DFT results

[HSE] interstitial O defect in the near-interface region of a SiO₂/4H-SiC(11̄00) stack, within amorphous SiO₂, 0.1 Å off interface 2, attached to 3 Si in charge state q = +2, to 2 Si in charge state q = -2 (remark: one site in one model; includes a wider rearrangement of the stack; the defect moves or rebonds away from this site; its depth differs with its charge; this method missed its lab check): (+2/+1) charge transition level above the VBM of 4H-SiC = 0.82 eV, +2/+1 transition level below the CBM of 4H-SiC = 2.31 eV, E(+2/+1) − EV, with EV of amorphous SiO₂ = 3.32 eV, (+2/+1) charge transition level below the CBM of amorphous SiO₂ = 4.16 eV